Computed values

Q: What does DFT (r2SCAN) give for a Nb_Ti center (next to 2 C and 4 N) in Ti2CN in P4/mmm, tetragonal (1/16 substitution)?
A: The density of states N(E) averaged over approximately EF ± 0.4 eV is 0.303 states/eV per atom.